Computed values

Sr3Cu2Fe2O5Se2 [I4/mmm], (0 0 1) face, a half-occupied layer of Cu termination above Se / r2SCAN / surface energy 0.87 J m⁻²